Calculated properties

We ran DFT (r2SCAN) on the (110) facet of tantalum oxide (TaO$_{2}$) (I4$_{1}$/a, no. 88) (3.4-Å-thick slab) and found that its γ$_{surf}$ is 1.3 J/m^2.